Simulation summary

At the PW91 level, wurtzite ZnS in P63mc (started as wurtzite) (remark: doubtful: it includes the strain energy of another functional's geometry) shows an energy relative to the R3m (form 1) structure of 2.07 meV/atom.